First-principles data

Formula & Case & Functional & Net spin moment (charge +1) [μB] & Net spin moment (charge 0) [μB] & Net spin moment (charge -1) [μB] \\
\hline
ferroelectric orthorhombic HfO$_{2}$ & Al–Zr complex (Al$_{\mathrm{Hf}}$–Zr$_{\mathrm{Hf}}$) & HSE06 & 2 & 1 & 0 \\